Computed values

Formula; Symmetry; Theory; Result
Sn₄Am₃BiO₁₄; No. 166; DFT-r2SCAN; "number of electrons in occupied 2p states per O atom 4.9; oxygen 2p band centre (filled states only, valence band top at zero) -4.25 eV"
VTa₂Mg₂O₈; No. 15; DFT-HSE06; theoretical bandgap 2.56 eV
BaScAu; P4/nmm; DFT-r2SCAN; electronic DOS at the Fermi energy 1.20 per eV per atom
Cd₂Ge₂AsP₃; No. 5; DFT-r2SCAN; "ratio of bulk modulus to shear modulus 1.92; compressional wave velocity 4.97 km s⁻¹; transverse sound velocity 2.76 km s⁻¹; mean acoustic wave velocity 3.07 km s⁻¹; Debye temperature θ_D 321 K; κ_L,min 0.72 W/m-K"